Calculated properties

| crystal | space group | case | theory | work function [eV] |
|---|---|---|---|---|
| (101̄0) RhNiP surface | P6̄2m | 20.4 Å film | vdW-DF3-opt1 | 5.16 |
| Pt4CuSn | C2/m | (100) surface, 8.8 Å film | r2SCAN+D3(BJ) | 5.11 |